GaBP2(11-20) (P3m1, #156) (d_slab = 8.7 Å) was studied in DFT (r2SCAN), where its ionization energy equals 5.4 eV.
Within vdW-DF-C09, BaOsFeO6(11-20) (P312, #149) (d_slab = 10.2 Å) (remark: doubtful) is found to have an ionization energy of 5.1 eV.
Within TASK, a (10-10) slab of AgAlSe2 (silver aluminium diselenide) (R-3m, #166) (d_slab = 6.4 Å) is found to have an ionization energy of 4.8 eV.
Within DFT (r2SCAN), a 2D sheet of Y2GeCl2 is found to have an ionization energy of 4.4 eV.
Within HSE12, Sr4GaBi(001) (C2/c, #15) (d_slab = 12.3 Å) is found to have an ionization energy of 2.6 eV.
Within DFT (r2SCAN), Cd4HgS4Se(010) (Imm2, #44) (d_slab = 6.3 Å) is found to have an ionization energy of 5.8 eV.
Within hybrid DFT (HSE06), KPbF2Br(110) (Cmcm, #63) (d_slab = 10.8 Å) is found to have an ionization energy of 6.1 eV.
Within DFT (LDA), Bi2Te2Se(010) (P2_1/m, #11) (d_slab = 8.7 Å) is found to have an ionization energy of 5.4 eV.
The (010) surface of AgCd2GaSe4 (Cm) (6.3 Å film) was studied in DFT-PBEsol, where its ionization energy equals 5.3 eV.
Within DFT-PBEsol, In3Al2N4As(11-20) (R3m, #160) (d_slab = 7.0 Å) is found to have an ionization energy of 4.9 eV.
KAg3Te2(110) (C2/m, #12) (d_slab = 4.3 Å) was studied in DFT-PBEsol, where its ionization energy equals 4.6 eV.
A 2D sheet of HfZrS2Se2 (P2_1/m, #11) (2-layer) was studied in rVV10, where its ionization energy equals 6.0 eV.
Within mBEEF, selenium-site tellurium (Te_{Se}) (3-fold site) in a sheet of SbSe2 (site fraction 1/48) is found to have an ionization energy of 5.4 eV.
Within DFT (LDA), RhSbS(001) (P2_13, #198) (d_slab = 9.0 Å) is found to have an ionization energy of 5.1 eV.
Within HSEsol, Rb2VF2Cl4(110) (C2/m, #12) (d_slab = 11.2 Å) is found to have an ionization energy of 7.6 eV.
Sr3Al2Ge4(110) (C2/m, #12) (d_slab = 7.9 Å) was studied in HSE12, where its ionization energy equals 3.1 eV.